Relaxed structures from a DFT study of interstitial Mn in InAl7N8 (Cm)

They can include metastable forms and reference structures, such as a clean host or a free molecule. Learned potentials proposed many of the starting structures, and made any amorphous part.

A periodic cell (Al28In4MnN32, charge +3, atomic moments summing to 1.9 μB), relaxed in r2SCAN with forces of up to 0.22 eV/Å left:
65
Lattice="-5.0701 6.3149 5.4776 5.0701 6.3149 -5.4776 -5.1002 6.3149 -5.4806" pbc="T T T"
Al -0.094 11.214 -8.099
N -0.595 9.46 -7.552
Al -2.563 9.46 -7.321
Al -2.51 12.666 -7.288
Al -2.617 15.774 -7.279
N -0.594 12.712 -7.24
N 1.977 6.319 -5.468
N -3.1 9.46 -5.481
In 0.053 9.46 -5.498
N 2.149 9.46 -5.474
In -5.036 12.613 -5.505
N -2.94 12.622 -5.474
Al 0.035 6.299 -5.426
Al -5.066 9.46 -5.446
N -3.029 15.775 -5.32
Al -2.506 7.882 -4.561
Al -2.506 11.038 -4.561
N -0.63 7.769 -4.51
Al 2.583 7.902 -4.516
N -5.714 7.984 -4.478
N -5.715 10.936 -4.478
N -0.63 11.15 -4.511
Al -2.38 14.117 -4.544
N -5.684 14.33 -4.431
N -5.684 17.221 -4.43
Mn -4.281 15.776 -3.858
N -3.208 4.654 -2.776
N -3.185 7.873 -2.758
Al 0.005 7.858 -2.765
N -3.186 11.047 -2.758
Al 0.006 11.062 -2.766
N -3.208 14.266 -2.776
Al 0.053 4.737 -2.693
N 1.975 4.755 -2.693
Al -5.091 7.926 -2.739
N 1.913 7.881 -2.706
Al -5.091 10.992 -2.739
Al -5.164 14.02 -2.623
N -0.696 6.301 -1.973
Al -2.558 9.46 -1.987
N -0.696 12.619 -1.973
N -5.78 9.459 -1.933
N -0.642 9.46 -1.948
Al -2.42 3.145 -1.783
N -0.525 3.145 -1.815
Al -2.573 6.317 -1.842
N -5.664 12.522 -1.763
Al -7.58 12.568 -1.81
Al -2.572 12.603 -1.842
Al -0.767 9.461 -0.137
N -3.093 6.287 0.01
In -4.982 9.459 -0.017
N -2.765 9.46 -0.026
In -10.107 12.623 -0.027
N -8.01 12.613 0.004
Al -5.035 6.305 0.052
Al -7.45 11.118 0.935
Al -2.488 4.703 0.962
N -5.6 7.777 1.029
Al -2.545 7.816 0.991
N -5.6 11.142 1.029
Al -2.544 11.104 0.991
N -3.157 4.724 2.773
N -3.095 7.849 2.785
Al -5.018 7.868 2.784

A periodic cell (Al28In4MnN32, charge +3, atomic moments summing to 3.8 μB), relaxed in r2SCAN with forces of up to 0.19 eV/Å left:
65
Lattice="-5.0701 6.3149 5.4776 5.0701 6.3149 -5.4776 -5.1002 6.3149 -5.4806" pbc="T T T"
Al -0.112 11.207 -8.114
N -0.59 9.46 -7.551
Al -2.566 9.46 -7.32
Al -2.513 12.664 -7.286
Al -2.607 15.775 -7.291
N -0.598 12.706 -7.246
N 1.969 6.33 -5.47
N -3.1 9.46 -5.479
In 0.054 9.46 -5.498
N 2.149 9.46 -5.467
In -5.039 12.618 -5.504
N -2.94 12.62 -5.473
Al 0.04 6.311 -5.432
Al -5.064 9.46 -5.443
N -2.956 15.775 -5.319
Al -2.508 7.883 -4.561
Al -2.509 11.037 -4.56
N -0.632 7.772 -4.508
Al 2.584 7.902 -4.514
N -5.713 7.983 -4.48
N -5.713 10.936 -4.48
N -0.633 11.147 -4.508
Al -2.345 14.087 -4.533
N -5.731 14.315 -4.449
N -5.732 17.235 -4.449
Mn -4.194 15.776 -3.884
N -3.191 4.682 -2.764
N -3.187 7.872 -2.759
Al 0.003 7.861 -2.761
N -3.187 11.048 -2.759
Al 0.003 11.059 -2.761
N -3.191 14.239 -2.764
Al 0.056 4.742 -2.687
N 1.972 4.755 -2.687
Al -5.09 7.92 -2.742
N 1.913 7.882 -2.703
Al -5.091 10.997 -2.741
Al -5.181 14.029 -2.636
N -0.692 6.305 -1.972
Al -2.572 9.46 -1.996
N -0.692 12.615 -1.972
N -5.774 9.459 -1.94
N -0.652 9.46 -1.94
Al -2.407 3.146 -1.766
N -0.521 3.145 -1.815
Al -2.568 6.319 -1.838
N -5.667 12.528 -1.768
Al -7.582 12.57 -1.809
Al -2.567 12.601 -1.838
Al -0.85 9.46 -0.132
Al -5.03 6.292 0.045
N -3.101 6.276 0.007
In -4.997 9.459 -0.017
N -2.797 9.46 -0.028
In -10.108 12.616 -0.027
N -8.009 12.614 0.005
Al -7.416 11.148 0.945
Al -2.487 4.704 0.964
N -5.575 7.767 1.029
Al -2.569 7.801 0.992
Al -2.57 11.119 0.992
N -5.576 11.152 1.029
N -3.157 4.723 2.775
N -3.098 7.85 2.791
Al -5.014 7.864 2.791

A periodic cell (Al28In4MnN32, charge +1), relaxed in r2SCAN with forces of up to 0.26 eV/Å left:
65
Lattice="-5.0701 6.3149 5.4776 5.0701 6.3149 -5.4776 -5.1002 6.3149 -5.4806" pbc="T T T"
Al -0.072 11.206 -8.086
N -0.642 9.472 -7.466
Al -2.574 9.473 -7.296
Al -2.524 12.661 -7.275
Al -2.596 15.787 -7.306
N -0.609 12.72 -7.232
In -5.058 6.314 -5.471
N -2.958 6.315 -5.453
In 0.038 9.473 -5.47
In -5.058 12.629 -5.471
N -2.959 12.63 -5.453
N -3.164 15.787 -5.479
Al 0.004 6.284 -5.4
N 1.964 6.299 -5.43
Al -5.082 9.473 -5.431
N -3.12 9.472 -5.448
N 2.14 9.472 -5.445
N -0.638 7.772 -4.482
Al -2.517 7.89 -4.521
Al 2.573 7.894 -4.509
N -5.72 8.003 -4.455
N -5.721 10.943 -4.454
Al -2.517 11.055 -4.521
N -0.639 11.174 -4.484
Al -2.506 14.189 -4.516
N -5.672 14.348 -4.427
N -5.672 17.225 -4.428
Mn -4.264 15.787 -3.623
Al 0.007 11.081 -2.75
Al 0.021 4.746 -2.694
N -3.18 4.753 -2.671
N 1.951 4.758 -2.693
Al -5.077 7.939 -2.715
N -3.168 7.91 -2.711
Al 0.007 7.864 -2.748
N 1.913 7.881 -2.709
Al -5.077 11.006 -2.715
N -3.169 11.035 -2.712
N -3.18 14.191 -2.67
Al -5.142 14.054 -2.607
N -0.684 6.319 -1.948
N -5.778 9.473 -1.938
Al -2.506 9.473 -1.851
N -0.599 9.473 -1.905
N -0.683 12.625 -1.948
Al -2.458 3.157 -1.78
N -0.547 3.157 -1.794
Al -2.568 6.333 -1.807
N -5.678 12.539 -1.752
Al -7.593 12.597 -1.798
Al -2.566 12.61 -1.808
Al -0.09 9.471 -0.139
N -3.106 6.332 0.05
In -5.024 9.471 0.008
N -2.893 9.472 0.009
Al -5.067 6.347 0.076
Al -2.498 4.735 0.968
N -5.705 7.804 1.047
Al -2.487 7.903 0.981
Al -2.487 11.042 0.979
Al -7.575 11.07 0.962
N -5.705 11.141 1.047
N -3.157 4.748 2.769
Al -5.05 7.884 2.783
N -3.119 7.872 2.787

A periodic cell (Al28In4MnN32, charge +1, atomic moments summing to 1.9 μB), relaxed in r2SCAN with forces of up to 0.25 eV/Å left:
65
Lattice="-5.0701 6.3149 5.4776 5.0701 6.3149 -5.4776 -5.1002 6.3149 -5.4806" pbc="T T T"
Al -0.11 11.135 -8.07
N -0.742 9.472 -7.374
Al -2.626 9.473 -7.26
Al -2.522 12.654 -7.283
Al -2.575 15.787 -7.342
N -0.601 12.694 -7.24
In -5.062 6.313 -5.466
N -2.962 6.326 -5.461
In -5.062 12.631 -5.466
N -2.962 12.619 -5.461
N -3.112 15.788 -5.54
Al 0.009 6.291 -5.408
N 1.962 6.299 -5.433
Al -5.088 9.472 -5.409
N -3.151 9.472 -5.416
In 0.032 9.472 -5.437
N 2.137 9.472 -5.429
Al -2.485 14.173 -4.554
N -0.643 7.763 -4.472
Al -2.52 7.892 -4.516
Al 2.569 7.886 -4.508
N -5.729 7.996 -4.451
N -5.729 10.949 -4.451
Al -2.521 11.052 -4.517
N -0.643 11.181 -4.472
N -5.669 14.352 -4.427
N -5.671 17.223 -4.427
Mn -4.134 15.786 -3.666
N -3.161 4.722 -2.669
Al 0.018 4.75 -2.698
N 1.939 4.756 -2.693
Al -5.073 7.922 -2.717
N -3.168 7.902 -2.711
Al 0.007 7.859 -2.743
N 1.914 7.874 -2.716
Al -5.073 11.022 -2.717
N -3.168 11.043 -2.711
Al 0.008 11.085 -2.743
N -3.161 14.221 -2.667
Al -5.181 14.123 -2.591
N -5.757 9.472 -1.957
N -0.687 6.317 -1.944
Al -2.511 9.472 -1.855
N -0.6 9.472 -1.907
N -0.686 12.628 -1.944
N -0.531 3.157 -1.784
Al -2.57 6.326 -1.811
Al -7.592 12.605 -1.805
N -5.671 12.564 -1.762
Al -2.57 12.618 -1.81
Al -2.43 3.157 -1.744
Al -0.114 9.473 -0.138
N -3.107 6.33 0.045
In -5.024 9.472 -0.005
N -2.889 9.472 0.007
Al -5.061 6.338 0.069
Al -7.555 11.086 0.922
Al -2.501 4.744 0.97
N -5.694 7.8 1.037
Al -2.492 7.904 0.982
Al -2.492 11.041 0.982
N -5.694 11.145 1.037
N -3.156 4.756 2.761
Al -5.052 7.879 2.779
N -3.13 7.873 2.785

A periodic cell (Al28In4MnN32, charge +1, atomic moments summing to 3.7 μB), relaxed in r2SCAN with forces of up to 0.16 eV/Å left:
65
Lattice="-5.0701 6.3149 5.4776 5.0701 6.3149 -5.4776 -5.1002 6.3149 -5.4806" pbc="T T T"
Al -0.117 11.139 -8.113
N -0.717 9.472 -7.422
Al -2.617 9.472 -7.274
Al -2.525 12.649 -7.286
N -0.608 12.687 -7.25
Al -2.59 15.787 -7.335
In -5.064 6.311 -5.468
N -2.961 6.336 -5.463
In 0.035 9.472 -5.465
In -5.063 12.633 -5.468
N -2.961 12.61 -5.462
N -3.13 15.789 -5.533
Al 0.009 6.307 -5.419
N 1.948 6.309 -5.43
Al -5.07 9.472 -5.403
N -3.136 9.473 -5.423
N 2.139 9.473 -5.408
Al -2.462 14.145 -4.554
N -0.643 7.775 -4.476
Al -2.518 7.897 -4.514
Al 2.57 7.883 -4.498
N -5.725 7.997 -4.453
N -5.725 10.947 -4.453
Al -2.518 11.048 -4.514
N -0.643 11.17 -4.476
N -5.733 14.326 -4.449
N -5.734 17.248 -4.449
Mn -3.951 15.787 -3.633
Al 0.019 4.758 -2.696
N 1.933 4.755 -2.692
Al -5.079 7.922 -2.715
N -3.172 7.908 -2.71
Al 0.007 7.867 -2.743
N 1.911 7.873 -2.71
Al -5.079 11.022 -2.715
N -3.172 11.036 -2.709
Al 0.007 11.077 -2.743
N -3.144 4.762 -2.641
Al -5.187 14.119 -2.634
N -3.146 14.181 -2.638
N -5.771 9.472 -1.955
N -0.683 6.324 -1.945
Al -2.518 9.472 -1.851
N -0.607 9.472 -1.897
N -0.683 12.62 -1.945
N -0.513 3.157 -1.779
Al -2.565 6.345 -1.797
Al -7.595 12.61 -1.809
N -5.678 12.57 -1.772
Al -2.565 12.599 -1.796
Al -2.385 3.157 -1.691
Al -0.185 9.473 -0.103
N -3.122 6.321 0.046
In -5.035 9.471 -0.009
N -2.908 9.472 0.007
Al -5.062 6.323 0.058
Al -7.531 11.117 0.922
Al -2.5 4.747 0.979
N -5.681 7.79 1.033
Al -2.525 7.891 0.974
Al -2.525 11.053 0.975
N -5.68 11.154 1.033
N -3.159 4.757 2.767
Al -5.052 7.871 2.781
N -3.137 7.875 2.785

A periodic cell (Al28In4MnN32, charge -1, atomic moments summing to 2 μB), relaxed in r2SCAN with forces of up to 0.26 eV/Å left:
65
Lattice="-5.0701 6.3149 5.4776 5.0701 6.3149 -5.4776 -5.1002 6.3149 -5.4806" pbc="T T T"
Al -0.055 10.995 -8.213
N -0.734 9.474 -7.38
Al -2.619 9.471 -7.268
Al -2.489 12.58 -7.343
N -0.584 12.612 -7.322
Mn -3.24 14.461 -5.972
N -3.369 16.284 -5.787
N -2.974 6.396 -5.461
N 2.13 9.489 -5.463
N -2.862 12.535 -5.458
Al -0.032 12.565 -5.453
Al -0.068 6.293 -5.404
N 1.876 6.271 -5.385
In 0.026 9.427 -5.438
Al -5.126 9.488 -5.437
N -3.182 9.462 -5.43
In -5.07 18.877 -5.441
Al -2.539 7.914 -4.499
Al 2.54 7.881 -4.55
N -5.759 7.99 -4.501
N -5.724 11.005 -4.511
Al -2.537 10.986 -4.509
N -0.669 11.116 -4.463
N -0.666 7.765 -4.414
N -5.927 14.338 -4.358
N -5.848 17.228 -4.445
Al -2.35 13.884 -4.121
Al -5.12 7.903 -2.759
N 1.907 7.9 -2.783
Al -5.085 11.083 -2.757
N -3.221 4.676 -2.745
Al -0.058 4.726 -2.718
N 1.859 4.728 -2.687
N -3.228 7.899 -2.727
N -3.197 11.045 -2.707
Al -0.037 11.057 -2.716
Al -5.14 14.221 -2.69
Al -0.025 7.859 -2.625
N -3.21 14.147 -2.499
Al -7.63 9.631 -2.052
N -0.799 6.256 -1.993
N -5.76 9.508 -2.049
Al -2.653 6.297 -1.864
N -0.711 9.492 -1.858
N -0.737 12.603 -1.907
Al -2.512 3.15 -1.81
N -0.598 3.138 -1.801
Al -2.589 9.454 -1.817
Al -7.592 12.649 -1.813
N -5.681 12.614 -1.785
Al -2.619 12.551 -1.695
N -3.18 6.312 -0.029
In -0.01 6.454 -0.031
In -5.257 9.389 -0.019
Al -0.136 9.437 0.009
N -3.094 9.456 0.007
Al -2.507 4.793 0.877
Al -7.653 11.096 0.917
Al -2.659 7.889 0.978
Al -2.614 11 0.978
N -5.774 11.12 1.01
N -5.576 7.671 1.129
N -3.18 4.864 2.632
N -3.175 7.89 2.834
Al -5.034 7.851 2.869

A periodic cell (Al28In4MnN32, charge -3), relaxed in r2SCAN with forces of up to 0.16 eV/Å left:
65
Lattice="-5.0701 6.3149 5.4776 5.0701 6.3149 -5.4776 -5.1002 6.3149 -5.4806" pbc="T T T"
N -1.491 11.944 -9.082
Al 0.006 11.241 -8.122
Al -2.663 9.473 -7.477
N -0.749 9.522 -7.505
Al -2.373 12.531 -7.482
Al -2.531 15.718 -7.405
Al 2.527 9.432 -7.276
N -0.358 12.809 -7.067
Al -4.861 15.703 -5.704
N -2.968 15.667 -5.559
Al -5.072 9.424 -5.493
N -3.131 9.459 -5.513
In 0.023 9.456 -5.535
N -2.877 12.586 -5.545
N 2.132 9.411 -5.438
N -0.714 7.777 -4.553
N -5.63 7.95 -4.559
Al -2.601 7.87 -4.581
Al -2.501 11.017 -4.591
Al -2.483 14.132 -4.557
N -5.687 14.256 -4.568
Al 2.661 7.735 -4.534
N -5.701 10.934 -4.541
N -0.619 11.136 -4.473
Mn -6.227 16.241 -4.121
Al 0.004 7.813 -2.839
N 1.922 7.838 -2.764
Al -5.041 7.907 -2.782
Al -5.074 11.046 -2.797
N -3.169 11.022 -2.774
Al -5.097 14.249 -2.806
N -3.196 14.208 -2.757
Al -0.259 4.714 -2.698
N -3.145 7.946 -2.739
Al -0.003 11.042 -2.719
N -3.111 4.736 -2.635
N 1.533 4.731 -2.529
N -0.797 6.352 -1.999
N -0.536 9.384 -1.986
N -5.73 9.488 -2.025
N -5.716 12.631 -1.914
N -0.772 12.575 -1.932
N -0.674 3.092 -1.799
Al -2.646 6.373 -1.774
Al -2.444 9.482 -1.839
Al -7.643 12.585 -1.816
Al -2.64 12.603 -1.846
In 0.119 6.277 -0.134
Al -5.245 12.623 -0.055
N -3.343 12.663 -0.076
In -5.081 9.422 -0.032
N -2.926 9.527 -0.003
N -8.061 12.588 0.001
N -3.075 6.327 0.116
In -0.127 12.125 0.117
Al -4.997 6.344 0.165
Al -2.48 4.706 0.942
Al -7.728 10.998 0.943
Al -2.492 7.951 1.048
N -5.795 11.126 0.964
N -5.698 7.785 1.098
Al -2.953 11.215 1.11
N -3.147 4.698 2.749
N -3.252 7.778 2.819
Al -5.128 7.822 2.855

A periodic cell (Al28In4MnN32, charge -3, atomic moments summing to 1.5 μB), relaxed in r2SCAN with forces of up to 0.20 eV/Å left:
65
Lattice="-5.0701 6.3149 5.4776 5.0701 6.3149 -5.4776 -5.1002 6.3149 -5.4806" pbc="T T T"
N -1.504 11.978 -9.103
Al -0.029 11.252 -8.118
N -0.916 9.589 -7.688
Al -2.377 12.526 -7.48
Al -2.757 9.491 -7.359
Al -2.528 15.723 -7.412
Al 2.486 9.416 -7.24
N -0.374 12.81 -7.066
Al -4.836 15.707 -5.722
In 0.079 9.386 -5.627
In -4.986 12.624 -5.573
N -2.959 15.668 -5.559
N -3.169 9.455 -5.479
N -2.881 12.573 -5.544
N 2.253 9.398 -5.359
Al -2.606 7.868 -4.557
Al -2.489 11.004 -4.579
Al -2.467 14.121 -4.564
Al 2.694 7.715 -4.507
N -0.734 7.772 -4.515
N -5.592 7.938 -4.544
N -5.681 10.963 -4.515
N -0.608 11.079 -4.498
N -5.718 14.297 -4.519
Mn -6.214 16.3 -4.192
Al 0.005 7.807 -2.832
Al -5.032 7.907 -2.767
N -3.15 11.012 -2.754
Al -5.059 11.054 -2.777
N -3.173 14.191 -2.786
N -3.135 4.733 -2.664
Al -0.263 4.712 -2.695
N 1.922 7.831 -2.744
N -3.141 7.939 -2.715
Al 0 11.025 -2.746
Al -5.087 14.29 -2.728
N 1.535 4.712 -2.563
N -0.786 6.342 -1.969
N -0.527 9.379 -1.975
N -5.73 9.49 -2.03
N -0.745 12.576 -1.953
N -5.72 12.627 -1.906
Al -2.621 12.607 -1.854
N -0.682 3.092 -1.803
Al -2.642 6.351 -1.785
Al -2.437 9.473 -1.817
Al -7.635 12.606 -1.825
Al -5.238 12.659 -0.057
N -3.336 12.673 -0.088
Al -0.024 3.121 0.01
In -5.096 9.423 -0.035
N -2.945 9.49 0.026
N -8.067 12.597 -0.008
N -3.081 6.285 0.099
In -0.113 12.157 0.098
Al -5.007 6.3 0.156
Al -7.703 11.009 0.932
Al -2.461 4.694 0.967
Al -2.518 7.875 0.981
N -5.782 11.138 0.962
N -5.682 7.766 1.079
Al -2.967 11.242 1.086
N -3.147 4.714 2.76
Al -5.125 7.834 2.834
N -3.222 7.831 2.778

A periodic cell (Al28In4MnN32, charge +5), relaxed in r2SCAN with forces of up to 0.16 eV/Å left:
65
Lattice="-5.0701 6.3149 5.4776 5.0701 6.3149 -5.4776 -5.1002 6.3149 -5.4806" pbc="T T T"
Al 0.132 11.222 -8.221
N -0.61 9.457 -7.486
Al -2.489 12.639 -7.303
N -0.59 12.621 -7.284
Al -2.622 15.773 -7.326
Al -3.477 9.46 -7.116
Al -0.05 6.334 -5.459
N 1.889 6.371 -5.501
N 2.152 9.458 -5.491
In -5.088 12.597 -5.49
N -2.997 12.611 -5.477
Al -0.052 12.582 -5.459
Al -5.053 15.773 -5.514
N -3.155 15.773 -5.466
In 0.047 9.457 -5.398
Al -5.235 9.458 -5.263
N -3.283 9.458 -5.322
Al -2.515 14.199 -4.576
N -0.692 7.782 -4.48
Al -2.572 7.882 -4.492
Al 2.524 7.878 -4.508
Al -2.572 11.033 -4.492
N -0.692 11.134 -4.48
N -5.787 7.928 -4.411
N -5.787 10.989 -4.412
N -5.839 14.396 -4.382
N -5.837 17.151 -4.384
Mn -6.727 15.774 -3.247
N 1.989 4.638 -2.765
Al -0.076 4.794 -2.78
N -3.103 4.698 -2.741
N 1.888 7.843 -2.72
Al -5.087 7.912 -2.691
N -3.179 7.893 -2.678
Al -0.01 7.877 -2.727
Al -5.087 11.004 -2.691
N -3.18 11.023 -2.679
Al -0.012 11.039 -2.727
Al -4.938 14.007 -2.744
N -3.104 14.217 -2.742
N -0.691 6.314 -1.95
N -5.807 9.458 -1.958
N -0.692 12.603 -1.951
Al -2.456 3.141 -1.826
N -0.407 3.145 -1.786
Al -2.573 6.312 -1.837
Al -2.478 9.458 -1.828
N -0.571 9.458 -1.813
Al -7.56 12.592 -1.824
N -5.661 12.609 -1.806
Al -2.573 12.603 -1.839
N -3.182 6.23 -0.023
In -5.075 9.459 -0.028
N -8.068 12.619 0.001
N -2.931 9.458 0.07
Al -2.655 7.751 0.818
Al -2.653 11.164 0.819
Al -7.585 11.032 0.901
Al -2.546 4.723 0.97
N -5.712 7.756 0.976
N -5.712 11.161 0.976
Al -5.142 7.808 2.697
N -3.084 7.964 2.712
N -3.183 4.759 2.757
In -5.058 6.321 5.466

A periodic cell (Al28In4MnN32, charge +5, atomic moments summing to 2.1 μB), relaxed in r2SCAN with forces of up to 0.29 eV/Å left:
65
Lattice="-5.0701 6.3149 5.4776 5.0701 6.3149 -5.4776 -5.1002 6.3149 -5.4806" pbc="T T T"
Al 0.119 11.126 -8.154
N -0.592 9.443 -7.522
Al -2.493 12.61 -7.295
N -0.59 12.599 -7.286
Al -2.609 15.758 -7.317
Al -3.409 9.443 -7.12
N -2.987 6.293 -5.459
Al -0.075 6.326 -5.459
N 1.869 6.378 -5.503
In -0.02 9.443 -5.478
N 2.128 9.443 -5.478
In -5.088 12.586 -5.471
N -2.987 12.592 -5.459
Al -0.076 12.559 -5.459
Al -5.028 15.758 -5.529
N -3.145 15.758 -5.456
Al -5.225 9.443 -5.275
N -3.278 9.442 -5.314
Al -2.517 14.182 -4.552
N -0.689 7.773 -4.47
Al -2.569 7.873 -4.477
Al 2.51 7.871 -4.503
Al -2.569 11.012 -4.478
N -0.689 11.112 -4.469
N -5.788 7.919 -4.41
N -5.789 10.966 -4.41
N -5.832 14.361 -4.387
N -5.831 17.155 -4.387
Mn -6.756 15.759 -3.468
Al -0.074 4.779 -2.761
N -3.09 4.692 -2.73
N 1.952 4.657 -2.748
N 1.896 7.832 -2.708
Al -5.094 7.884 -2.681
N -3.176 7.883 -2.659
Al -0.01 7.863 -2.727
Al -5.094 11 -2.68
N -3.176 11.002 -2.659
Al -0.011 11.023 -2.727
Al -4.952 14.074 -2.676
N -3.09 14.193 -2.73
N -5.792 9.442 -1.951
N -0.687 6.307 -1.933
N -0.687 12.579 -1.933
Al -2.467 3.127 -1.821
N -0.406 3.128 -1.774
Al -2.576 6.292 -1.832
Al -2.473 9.442 -1.811
N -0.566 9.443 -1.805
Al -7.563 12.59 -1.818
N -5.66 12.601 -1.808
Al -2.576 12.593 -1.832
N -3.202 6.192 -0.025
In -5.088 9.442 -0.013
In -10.157 12.614 0.005
N -2.916 9.443 0.122
Al -2.715 7.69 0.843
Al -2.714 11.196 0.843
Al -7.587 11.018 0.925
Al -2.56 4.699 0.975
N -5.706 7.737 0.986
N -5.706 11.148 0.986
Al -5.144 7.792 2.717
N -3.118 7.914 2.729
N -3.174 4.738 2.77

A periodic cell (Al28In4MnN32, charge +5, atomic moments summing to 3.6 μB), relaxed in r2SCAN with forces of up to 0.18 eV/Å left:
65
Lattice="-5.0701 6.3149 5.4776 5.0701 6.3149 -5.4776 -5.1002 6.3149 -5.4806" pbc="T T T"
Al 0.117 11.099 -8.158
N -0.583 9.443 -7.529
Al -2.492 12.602 -7.296
N -0.589 12.589 -7.288
Al -2.616 15.758 -7.313
Al -3.397 9.443 -7.102
N -2.984 6.299 -5.459
Al -0.074 6.328 -5.46
N 1.868 6.388 -5.51
In -0.036 9.443 -5.482
N 2.128 9.443 -5.484
In -5.088 12.587 -5.467
N -2.984 12.585 -5.459
Al -0.075 12.556 -5.461
Al -5.038 15.758 -5.517
N -3.148 15.757 -5.453
In -5.089 18.928 -5.467
Al -5.224 9.443 -5.276
N -3.277 9.442 -5.301
Al -2.512 14.181 -4.552
N -0.687 7.775 -4.465
Al -2.569 7.872 -4.47
Al 2.503 7.876 -4.507
Al -2.57 11.011 -4.469
N -0.687 11.111 -4.465
N -5.79 7.922 -4.409
N -5.79 10.964 -4.408
N -5.836 14.357 -4.394
N -5.836 17.159 -4.394
Mn -6.805 15.758 -3.466
N 1.957 4.649 -2.755
Al -0.067 4.776 -2.759
N -3.088 4.689 -2.737
N 1.9 7.831 -2.707
Al -5.101 7.877 -2.678
N -3.177 7.88 -2.655
Al -0.014 7.862 -2.725
Al -5.102 11.009 -2.677
N -3.178 11.004 -2.655
Al -0.015 11.024 -2.724
Al -4.954 14.102 -2.68
N -3.089 14.195 -2.738
N -0.683 6.305 -1.931
N -5.791 9.442 -1.945
N -0.684 12.58 -1.931
Al -2.463 3.127 -1.829
N -0.403 3.128 -1.771
Al -2.574 6.28 -1.84
Al -2.48 9.442 -1.807
N -0.568 9.443 -1.803
Al -7.562 12.598 -1.819
N -5.66 12.611 -1.81
Al -2.575 12.605 -1.84
N -3.203 6.182 -0.032
In -5.085 9.442 -0.007
N -2.913 9.443 0.129
Al -2.698 7.673 0.83
Al -2.697 11.212 0.83
Al -7.582 11.019 0.926
Al -2.567 4.694 0.971
N -5.7 7.736 0.985
N -5.7 11.149 0.984
Al -5.137 7.795 2.719
N -3.114 7.922 2.723
N -3.171 4.74 2.771

A periodic cell (Al28In4MnN32, charge +7), relaxed in r2SCAN with forces of up to 0.22 eV/Å left:
65
Lattice="-5.0701 6.3149 5.4776 5.0701 6.3149 -5.4776 -5.1002 6.3149 -5.4806" pbc="T T T"
Al 0.115 11.183 -8.156
N -0.667 9.436 -7.537
Al -2.615 15.776 -7.361
Al -2.511 12.641 -7.301
N -0.61 12.622 -7.294
Al -3.302 9.474 -7.148
Al -4.962 15.796 -5.614
In -5.086 6.34 -5.486
N -2.992 6.302 -5.461
Al -0.059 6.341 -5.456
N 1.883 6.375 -5.494
N 2.12 9.459 -5.488
Al -0.091 12.549 -5.482
In -5.086 12.585 -5.493
N -2.983 12.618 -5.456
N -3.103 15.775 -5.462
In 0.001 9.456 -5.443
Al -5.201 9.461 -5.308
N -3.255 9.459 -5.338
Al -2.487 14.189 -4.553
N -0.698 7.783 -4.482
Al -2.581 7.892 -4.482
Al 2.512 7.887 -4.513
Al -2.581 11.024 -4.481
N -0.704 11.124 -4.483
N -5.786 7.946 -4.421
N -5.784 10.978 -4.422
N -5.748 14.394 -4.39
N -5.818 17.13 -4.399
Mn -6.549 15.692 -3.557
N -3.115 4.698 -2.729
N 1.946 4.694 -2.742
Al -0.064 4.785 -2.738
Al -5.089 7.902 -2.698
N -3.182 7.899 -2.665
Al -0.012 7.869 -2.738
N 1.888 7.852 -2.72
Al -5.083 11.014 -2.703
N -3.175 11.013 -2.661
Al -0.008 11.054 -2.747
N -3.07 14.216 -2.731
Al -4.902 14.031 -2.64
N -5.804 9.46 -1.965
N -0.7 6.322 -1.938
N -0.688 12.597 -1.938
Al -2.445 3.153 -1.811
N -0.425 3.15 -1.777
Al -2.581 6.32 -1.825
Al -2.471 9.453 -1.823
N -0.563 9.463 -1.831
Al -7.561 12.591 -1.82
N -5.659 12.598 -1.799
Al -2.567 12.588 -1.817
N -3.212 6.203 -0.033
In -5.124 9.499 -0.041
N -2.905 9.454 0.134
Al -3.013 7.739 0.868
Al -7.585 11.049 0.936
Al -2.765 11.186 0.887
Al -2.559 4.721 0.965
N -5.631 7.759 0.983
N -5.704 11.175 1.004
N -3.089 7.932 2.733
N -3.179 4.759 2.758
Al -5.169 7.837 2.758

A periodic cell (Al28In4MnN32, charge +7, atomic moments summing to 3.5 μB), relaxed in r2SCAN with forces of up to 0.18 eV/Å left:
65
Lattice="-5.0701 6.3149 5.4776 5.0701 6.3149 -5.4776 -5.1002 6.3149 -5.4806" pbc="T T T"
Al 0.034 11.082 -8.18
N -0.787 9.428 -7.523
Al -2.583 15.801 -7.358
N -0.625 12.607 -7.34
Al -2.52 12.652 -7.309
Al -2.78 9.531 -7.11
Al -4.897 15.834 -5.6
In -5.094 6.314 -5.466
N -2.975 6.338 -5.459
Al -0.02 6.348 -5.457
N 1.904 6.389 -5.476
In 0.011 9.459 -5.49
N 2.106 9.468 -5.473
Al -0.144 12.5 -5.543
In -5.057 12.608 -5.485
N -3.023 15.803 -5.459
Al -5.153 9.486 -5.387
N -2.922 12.637 -5.439
N -3.219 9.482 -5.344
Al -2.603 7.916 -4.452
Al 2.535 7.906 -4.508
N -0.717 11.096 -4.458
Al -2.45 14.209 -4.522
N -0.7 7.793 -4.446
N -5.748 7.981 -4.442
N -5.761 10.984 -4.437
Al -2.596 11.032 -4.436
N -5.533 14.412 -4.409
N -5.834 17.121 -4.443
N -3.168 4.716 -2.724
N 1.923 4.736 -2.702
Al -0.013 4.771 -2.683
Al -5.084 7.896 -2.698
Al 0.002 7.889 -2.701
N 1.909 7.884 -2.714
Al -5.075 11.035 -2.706
Al 0.013 11.064 -2.727
N -3.053 14.226 -2.715
N -3.171 7.908 -2.643
N -3.161 11.019 -2.624
Al -4.907 14.109 -2.595
N -5.77 9.471 -1.985
N -0.704 6.338 -1.924
N -0.666 12.624 -1.939
Al -2.469 3.189 -1.819
N -0.544 3.186 -1.771
Al -2.606 6.302 -1.806
Al -2.455 9.449 -1.779
N -0.54 9.481 -1.816
Al -7.545 12.626 -1.832
N -5.637 12.618 -1.791
Al -2.556 12.613 -1.806
In -5.171 9.591 -0.052
N -3.265 6.183 -0.033
N -2.909 9.413 0.172
Al -3.438 7.719 0.888
Al -2.694 11.223 0.939
Al -2.545 4.748 0.964
N -5.491 7.764 0.998
Al -7.583 11.088 0.98
N -5.7 11.232 1.053
Mn -1.605 9.211 1.708
N -3.069 7.963 2.727
N -3.155 4.781 2.765
Al -5.143 7.916 2.854
